Computed values

MnBi2GeS6 in R3, Sb replacing Bi (site 1 of 2), 1 out of 6 | r2SCAN meta-GGA (remark: not the ground state; doubtful) | lattice parameter a 6.758 Å | lattice parameter c 17.11 Å
Hf2InN in R-3m, S substituting for N, 1 in 7 | r2SCAN meta-GGA | lattice parameter a 3.267 Å | lattice parameter c 22.38 Å | ⟨d⟩ from the doped site to its 6 NNs 2.419 Å | volumetric strain based on volume per atom 2.835 %
DyNi2Ge2 in I4/mmm | GGA-PBEsol | lattice parameter a 4.026 Å | lattice parameter c 9.665 Å | mass per unit volume 9.012 g/cm³ | average nearest-neighbour interatomic distance 2.484 Å | minimum nearest-neighbour distance 2.327 Å [observed: a = 4.035, c = 9.758 Å (CeAl2Ga2 type)]
W2MoN3 in P1 | r2SCAN meta-GGA | lattice parameter a 4.941 Å | b-axis lattice constant 4.941 Å | lattice parameter c 6.432 Å